Computed values

transition-state theory on r2SCAN+rVV10 run on amorphous SiO2 with 4.1 OH per nm², tricarbonyl(cycloheptatriene)molybdenum adsorbed on a full inhibitor layer of acetic acid (bound by AcOH + OH* → C2H3O2* + H2O; 3.4 per nm²), 1.45 nm² cell, gas at 10 Pa (remark: not checked against measurements; one patch of a glass that a learned potential made; the slab has a lower form; with estimated vibrations) finished: log10 of the equilibrium fractional coverage by the intact molecule, ignoring reactions (250 °C) = -7.6
RPBE//r2SCAN+rVV10 run on bare amorphous InGaZnO4, reaction HfCl3* → HfCl2* + Cl* (further dissociation; following HfCl4 → HfCl3* + Cl*; the grafted Hf is bonded to three O of the surface), 1.16 nm² cell (remark: not checked against measurements; one patch of a glass that a learned potential made; other bonds change too) finished: activation barrier = 0.23 eV, reverse barrier = 0.06 eV
r2SCAN-D4//ωB97X-D3(BJ) run on dissociative ionization of gas-phase CF2=CH by electron impact to give F⁺ + C2HF + 2e⁻, parent molecule: 2,2-difluorovinyl radical (remark: not checked against measurements) finished: thermochemical threshold energy at 0 K = 20.60 eV
ωB97X-D3(BJ) run on gaseous LaCl3(C2H4), name: trichloro(ethylene)lanthanum finished: zero-point energy = 1.514 eV
transition-state theory with Eckart tunneling on r2SCAN-D4//ωB97X-D3(BJ) run on gas-phase reaction Hf(CH3O)3Cp + Si(NH2)4 → Hf(CH3O)3(NH2) + Si(NH2)3(cyclo[CHCHCHCHCH]), second reactant: a molecular model of an amino group; surface modeled: silicon nitride (remark: not checked against measurements; another of the model's groups binds in the highest saddle, which may lie too low) finished: log10 of the rate constant in cm³ molecule⁻¹ s⁻¹ (100 °C, high-pressure limit) = -29.0, log10 of the rate constant in cm³ molecule⁻¹ s⁻¹ (200 °C, high-pressure limit) = -26.4, log10 of the rate constant in cm³ molecule⁻¹ s⁻¹ (300 °C, high-pressure limit) = -24.7, log10 of the rate constant in cm³ molecule⁻¹ s⁻¹ (400 °C, high-pressure limit) = -23.5
HSE run on OH on an outer site of N in free-standing monolayer MoSi2N4 finished: most stable charge with Fermi level in mid gap = 0.00 e, only stable charge = 0.00 e
ωB97M-V//ωB97X-D3(BJ) run on gas-phase dissociation W(NtBu)2(NMe2)⁺ → W(NtBu)2⁺ + NMe2 (remark: not checked against measurements) finished: dissociation energy at 0 K = 3.99 eV
r²SCAN run on interstitial hydrogen near the interface between SiO2 and Si(110), 7.7 Å into the Si from interface 1, bonded to 2 Si at charge +1, bonded to 1 Si at charge -1 (remark: one site in one model; a metastable level in HSE06; the same calculation in HSE06 missed its lab check) finished: transition level above valence band of Si (+1/0) = 0.66 eV, transition level above valence band of Si (0/-1) = 0.48 eV